Formula & Symmetry & Case & Theory & Largest spin moment on one atom [μB] \\
\hline
Na3GdBr6 & R3 & uniaxially strained by +1.5% along [0001], zero transverse strain & HSEsol & 6.870 \\
Sc2BiFeO6 & Cm & under biaxial strain of +2% in the (001) plane, other dimensions fixed & GGA-PBE & 4.297 \\
VWN2Se2 & P4/mmm & +3% (001) biaxial strain & GGA-PBE & 1.097 \\
BaMn3Co4O12 & Im-3 & - & r²SCAN & 3.810 \\
KNaFeF4 & I4mm & under 6 GPa pressure & vdW-DF2 & 3.495 \\
Fe3Co3O8 & R-3m & - & PBE+U & 4.270 \\
YLu3V4O16 & C222 & - & r²SCAN & 0.000 \\
Co13Ga6Al7 & R-3 & - & GGA-PBE & 0.690 \\